DFT results

* titanite-type MnSi₂O₅: r2SCAN+U magnetic moment per atom 0.00 μ_B/atom